| crystal | system | method | result |
|---|---|---|---|
| the reaction cyclo[C(CH2CH3)CH2CH2CH2CH2]* → cyclo[C(CH2CH3)CH2CH2CH2CH]* + H* on Ru/Si-terminated CsCl-type RuSi(110) | - | rev-vdW-DF2 | stretched C-H bond length in the TS geometry (bond breaking) 1.52 angstrom; magnitude of the TS imaginary frequency with the slab atoms held fixed 419 cm-1; q_Bader(ads) at the TS 0.10 e; E_ZPE(TS) − E_ZPE(IS) -0.17 eV |
| MoO2Br2 adsorbed on Mo(110) precovered with 23.2 B per nm² | 1.12 nm² cell | rev-vdW-DF2 | molybdenum–bromine bond length in the adsorbate 2.40 angstrom; r_max(Mo–O), adsorbate-internal bonds 1.70 angstrom |